{"compound": "aluminum indium nitride (Al3InN4)", "space_group": "Pmmm", "method": "r2SCAN", "volume [Å^3/atom]": 9}